Computed values

When Sb2Se3 in No. 166 is calculated with HSE06+D3, the net magnetization is 0.00 μB/atom. We ran r²SCAN on Ag3SnTe3 in R-3 and found that its net magnetization is 0.00 μB/atom. We ran r²SCAN on NbGeH in No. 187 and found that its net magnetization is 0.00 μB/atom. We ran r²SCAN+rVV10 on NaAuP in No. 64 and found that its net magnetization is 0.00 μB/atom. We ran r²SCAN+rVV10 on Sr2ScGaO5 in No. 46 and found that its net magnetization is 0.00 μB/atom. When ScAl2Ge2 in No. 164 is calculated with r²SCAN, the net magnetization is 0.00 μB/atom. When La3Mg7Tl4 in No. 12 is calculated with r²SCAN, the net magnetization is 0.00 μB/atom. When CaVO2 in No. 141 is calculated with r²SCAN, the net magnetization is 0.00 μB/atom. We ran r²SCAN on KZn4SbO7 in P63mc and found that its net magnetization is 0.00 μB/atom. When TlAg2GaSe4 in No. 82 is calculated with r²SCAN+rVV10, the net magnetization is 0.00 μB/atom. We ran r²SCAN on CoCu3Al4 in No. 123 and found that its net magnetization is 0.00 μB/atom. When Bi2CuFeO6 in No. 146 is calculated with r²SCANh, the net magnetization is 0.30 μB/atom.